Calculated properties

Crystal & Space group & System & Theory & Result \\
\hline
La3SnO & C2/m & - & r2SCAN+rVV10 & spectral reflectance R(λ) at 450 nm 45 %; spectral reflectance R(λ) at 550 nm 47 %; spectral reflectance R(λ) at 633 nm 48 %; spectral reflectance R(λ) at 650 nm 49 % \\
YNiIr$_{2}$B & P4/mmm & 193Ir Mössbauer effect & DFT (r2SCAN) & isomeric shift of iridium referred to Ir metal 0.00 mm/s \\
Cs$_{3}$Sn$_{2}$Cl$_{7}$ & I4/mmm & - & r2SCAN+rVV10 & mean Cs Bader volume 40.7 Å^3; mean Sn Bader volume 20.6 Å^3; mean Cl Bader volume 35.2 Å^3 \\
A15 Zr$_{3}$Sn & - & 119Sn Mössbauer effect & DFT (r2SCAN) & isomer shift at Sn nuclei (CaSnO$_{3}$ or SnO$_{2}$ standard) 1.51 mm/s; ΔE$_{Q}$(Sn) 0.00 mm/s \\